First-principles data

With GGA-PBEsol, we obtain for FrGaP (Immm) a calculated energy gap of 0.0 eV.
With GGA-PBEsol, we obtain for the neutral O_i defect in Zr2O (P-3m1, #164) (in the oxygen-rich limit, using a cell of 27 atoms) a defect formation energy of -5.7 eV.
Calculations on a (001) film of RuIr3Co (about 10 Å thick (on the ordered crystal's own axes)) with GGA-PBEsol yield a magnetic moment per atom of 0.3 μ_B/atom.
With r2SCAN meta-GGA, we obtain for Sr4MoWO8 (Cmmm) a heat of formation of -2.8 eV atom⁻¹.